Compound, Theory, Remark, Valence offset (film less substrate) [eV], Conduction offset (film less substrate) [eV]
film of Sb2Se3(100) on KI(110), r²SCAN+rVV10 with HSE06 band edges, -, 0.714, -2.66
Fddd Sc2Se3(001) on Cc Cu2GeS3(010), r²SCAN+rVV10 with HSE06 band edges, -, -0.164, -0.145
film of NaRhO2(0001) on IrF3(01-12), r²SCAN+rVV10 with HSE06 band edges, -, 0.0328, 0.0502
I4/mmm Ba3In2O6(001) on F-43m Li2AgSb(100), r²SCAN+rVV10 with HSE06 band edges, -, -2.87, -1.42
film of ScAlN2(110) [wurtzite (10-10)] on BeSiN2(010), r²SCAN+rVV10 with HSE06 band edges, -, 1.27, -1.02
P63/mmc MnTe(10-12) on Ima2 Ca2Al2O5(110), r²SCAN+rVV10 with HSE06 band edges, -, 1.32, -2.90
film of RbNdS2(10-11) on Si(110), r²SCAN+rVV10 with HSE06 band edges, 4f levels left out, -1.88, 0.0755
film of BiS2(10-1) on cubic CdS(100), r²SCAN+rVV10 with HSE06 band edges, -, 0.327, -0.357
Pmc21 AlInN2(010) [wurtzite (10-10)] on P63mc GaN(10-10), r²SCAN+rVV10 with HSE06 band edges, -, 0.0146, -0.670
Fd-3m C(100) on Fd-3m ZnAl2S4(100), r²SCAN+rVV10 with HSE06 band edges, -, 0.801, 2.69
film of InGaP2(100) [zincblende (110)] on NaBr(100), r²SCAN+rVV10 with HSE06 band edges, -, 1.91, -1.65
Fd-3m Si(111) on Pnma Ca2Si(100), r²SCAN+rVV10 with HSE06 band edges, -, -0.290, 0.150
film of LiRhO2(0001) on Ta3N5(001), r²SCAN+rVV10 with HSE06 band edges, -, -0.628, 0.519
film of CaMg2N2(0001) on NaBr(100), r²SCAN+rVV10 with HSE06 band edges, -, 3.46, 1.43
film of Ta2O5(100) on MoSe2(0001), r²SCAN+rVV10 with HSE06 band edges, -, -2.95, 0.332
film of BiAlO3(11-20) on Sb2S3(100), r²SCAN+rVV10 with HSE06 band edges, -, -1.94, -0.0490